Computed values

Crystal; Case; Theory; Remark; Conduction band minimum below the vacuum level [eV]
GeBiSbSe4; two-dimensional (2D) nanosheet; rSCAN; doubtful; 4.86
InGa5Te6; two-dimensional (2D) nanosheet, isotropic in-plane strain of +1.2%; DFT-PBEsol; -; 3.66
Zr2PtSe6; two-dimensional (2D) nanosheet; DFT (LDA); -; 4.89
Bi2AsSb3Se4Te5; two-dimensional (2D) nanosheet, uniaxial Δa/a0 = +1.2%, with a the shortest lattice vector; DFT (LDA); doubtful; 4.74